First-principles data

Formula & Symmetry & Case & Theory & Remark & Result \\
\hline
pristine Mo(110) & - & band of the umbrella of CH3 bonded to N (one mode per cell) at the reacting site after the step NMe2* → NMe* + CH3* (earlier: NMe2 is adsorbed alone), cell area 1.1 nm² & PBEsol & not checked against measurements; the product may have lower forms & per-cell infrared absorption intensity for light polarized normal to the surface 4.5 km/mol \\
bare Ru(0001) & - & surface Ru atom (bonded to 9 Ru, and to N of the adsorbate; 0.1 Å above the adsorbate-free surface's top heavy atom) beside intact adsorbed Zr(NEtMe)4, coverage 0.63 per nm² & PBEsol ΔSCF on r2SCAN+rVV10 geometries & its lab check passed, but had no case like this & E$_{B}$(Ru 3d5/2) (E$_{F}$ = 0, calibrated to one experimental line) 279.79 eV; Ru 3d5/2 core-level shift with respect to the substrate line -0.20 eV \\
a-In–Ga–Zn–O with cation ratio In:Ga:Zn = 1:1:2 & - & H atom (of a hydroxyl; nearest O at 0.989 and 1.68 Å; its O has Zn at 1.99 Å (which has 4 O), Zn at 2.14 Å (5 O), In at 2.26 Å (5 O)) at interstitial H (charge -1; as a hydroxyl; nearest metals Zn at 2.5 Å, Zn at 2.6 Å, Zn at 2.6 Å, Zn at 2.6 Å and In at 2.7 Å) & r2SCAN & such values missed their lab check, which had only other elements; a learned potential made the glass; it may ionize in a larger cell; metals trap two of the electrons, and in HSE06 such forms are almost never as stable as charge +1; includes a lasting rearrangement of the glass & C_Q (e²qQ/h) of ²H 0.215 MHz; η (EFG) 0.04 \\
AlN & - & defect pair of Mg incorporated on the Al sublattice and Zn incorporated on the Al sublattice, charge 0, spin 1, about Cs symmetry, nucleus: Al with 4 N at 1.84 to 1.92 Å, 3.84 Å from the atom with the most spin, mean of 2 alike & PBEsol on HSE06 geometries & - & ²⁷Al C$_{Q}$ 4.37 MHz; integrated spin magnetization in the atom's Voronoi volume 0.002 electrons \\
Ni(111) + adatom & - & reaction Ni(HCOO)* → Ni(HCOO)(g) at the added Ni atom (originally bonded to 3 Ni), 1.30 nm² surface cell & r2SCAN+rVV10 & not checked against measurements & energy required for desorption of the etch product 3.75 eV \\
the aqueous cleavage of the Ge-H bond of GeH(GeH3)2-H (a cluster model of germanium) by NH2O⁻ & - & 3 further explicit waters, etchant at 1 mol/L, associative path & ωB97M-V/C-PCM//B3LYP-D4 & this method missed its lab check; the change with temperature is unreliable; ωB97M-V's barriers for Ge and SiGe are far above those from measured etch rates & decadic logarithm of the Eyring–Polanyi rate per bond in s⁻¹ at 80 °C with etchant at 1 mol dm⁻³ -5.5 \\
heavily silicon-doped AlP (F-43m, 1.5×10²¹ dopant atoms/cm³ on 6.25% of the phosphorus sites) & - & periodically repeated neutral dopants, lattice constants fixed at the undoped r2SCAN values, no SOC & TASK on r2SCAN geometries & not checked against measurements; its carriers are neither clearly free nor bound & doping-induced conduction band edge shift (aligned at the host cores) 0.062 eV; CBM spectral weight 99 %; percentage contribution of silicon to the conduction band minimum (CBM) 2.3 % \\
2H-MoS$_{2}$ & - & defect pair of O incorporated on the S sublattice and O incorporated on the S sublattice, 2H polytype, at the measured lattice, charge 0, D3h symmetry, local vibrational mode: the 4th highest of 4, mostly of atoms other than the defect's O and O, in a phonon gap & r2SCAN & its lab check passed, but had no case like this & harmonic vibrational frequency 277 cm^-1 \\
amorphous oxide of In and Ga in the atomic ratio 1:2 & - & O atom (of a hydroxyl; neighbours Ga at 1.85 Å (which has 4 O), In at 2.35 Å (6 O), In at 2.49 Å (6 O); H at 1.013 Å; 1.01 Å from the defect) at interstitial H (charge +1; as a hydroxyl; nearest metals Ga at 2.4 Å, In at 2.8 Å, Ga at 2.8 Å, In at 3.0 Å and Ga at 3.1 Å), 1 eV line broadening, absolute energy scale set by the measured peak of ZnO & r2SCAN with a full core hole & such values missed their lab check; a learned potential made the glass & O K-edge XAS peak position (5th of 5 peaks) 546.4 eV \\
Si–N bond cleavage in SiH(OH)$_{2}$-NHSiH$_{3}$ (a silicon nitride cluster model) by HF$_{2}$⁻ with NH$_{4}$⁺ in aqueous solution & - & microsolvated by 3 additional H2O, c(preassociated etchant) = 1 mol/L, competing associative path, not the lowest path found & ωB97M-V/C-PCM//B3LYP-D4 & this method missed its lab check; ωB97M-V's Si-N barriers are far below those from measured etch rates & Gibbs free energy of activation ΔG‡ at 25 °C for the greatest climb from the reactants or any previously reached minimum 61.8 kJ mol⁻¹ \\
diamond cubic Si & Fd-3m & Al on Si's site next to Sn on Si's site, net spin 1 μB at charge 0 and 0 μB at charge -1 & DD-r2SCAN & the pair isn't bound at some charges & (0/-) acceptor level above the valence band 0.20 eV; (0/-) acceptor level below the conduction band 0.94 eV \\
gas-phase formation of Ru(NH$_{2}$)$_{3}$Cl and HCl from Ru(NH$_{2}$)$_{2}$Cl$_{2}$ and NH$_{3}$ by protonolysis & - & - & ωB97M-V//ωB97X-D3(BJ) & this method missed its lab check on transition metals' reaction enthalpies & Δ$_{r}$H(298 K) 42.6 kJ mol⁻¹; ΔG of reaction at 100 °C and 1 bar 48.0 kJ mol⁻¹; ΔG of reaction at 200 °C and 1 bar 48.8 kJ mol⁻¹; ΔG of reaction at 300 °C and 1 bar 49.5 kJ mol⁻¹; ΔG of reaction at 400 °C and 1 bar 49.9 kJ mol⁻¹ \\
amorphous oxide of In and Zn in the atomic ratio 1:5 & - & O atom (bonded to 1 In and 3 Zn at 1.99 to 2.19 Å), defect-free quenched configuration #3 & r2SCAN with semicore states & such values missed their lab check; a learned potential made the glass & ¹⁷O quadrupole coupling constant (C_Q) -2.89 MHz \\
isolated Ni adatom on Ir(111) under 3% biaxial tensile strain & - & - & r2SCAN+rVV10 & not checked against measurements & lowest hopping diffusion barrier 0.362 eV \\
cubic Co & Fm$\bar{3}$m & Cu-O pair (Cu on Co's site and interstitial O), 108-site supercell, pair separation 3.95 Å, 1 common host neighbor, O coordinated by 6 Co & PBEsol on rescaled r2SCAN geometries & not checked against measurements & binding energy (positive for attraction) -0.035 eV \\
water-induced Si–Cl bond scission in the Si(SiH$_{3}$)$_{3}$–Cl cluster model of post-halogen-etch Si in aqueous media & - & in neat water with 4 additional explicit waters, associative route & ωB97M-V/SMD//B3LYP-D4 & this method missed its lab check; the change with temperature is unreliable & Gibbs free energy of activation ΔG‡ at 80 °C for the greatest climb from the reactants or any previously reached minimum 37.4 kJ mol⁻¹; log10 of the per-bond transition state theory rate in s⁻¹ at 80 °C in pure H2O 7.3; Gibbs free energy of activation ΔG‡ at 160 °C for the greatest climb from the reactants or any previously reached minimum 51.2 kJ mol⁻¹; log10 of the per-bond transition state theory rate in s⁻¹ at 160 °C in pure H2O 6.8 \\